Computed values

Crystal & Symmetry & Case & Theory & Result \\
\hline
InGaAs2 & - & recoiling As atom, CuAu-ordered zinc blende structure, bonded to 2 Ga and 2 In, 144-atom cell at 0 K, kicked along [1 -0.15 -0.7], 42° from pointing at a bonded neighbour, on a line that passes 1.1 Å from the As atom 4.2 Å ahead & r²SCAN molecular dynamics & greatest distance of the primary recoil atom from its original site for an initial kinetic energy of 17.2 eV 7.22 Å \\
GaN & P6_3mc & Ga PKA, wurtzite phase, recoil atom with 4 N bonds, 192-atom simulation cell, 0 K, recoil direction [-0.7 1 -0.3 0.12] at 50° to a bonded neighbour, trajectory missing the Ga atom 3.1 Å ahead by 0.8 Å & r²SCAN molecular dynamics & greatest distance of the primary recoil atom from its original site for an initial kinetic energy of 32.6 eV 3.26 Å; greatest distance of the primary recoil atom from its original site for an initial kinetic energy of 35.7 eV 4.21 Å \\